amorphous phase of As2Se3, reaction As-As + HCl → As-Cl + H-As of one molecule with one As-As bond, at one 2.52 Å bond picked as typical, with the attacked As bonded to 2 Se and 1 As, and the leaving As to 2 Se and 1 As at angles of 93° and 106° to the bond | r2SCAN+rVV10 (remark: a learned potential made the glass; other bonds change too; the highest of 4 saddles; rough, as the saddle's unstable mode wasn't resolved) | zero-point correction to the transition-state energy (relative to the free gas and the empty glass) -0.01 eV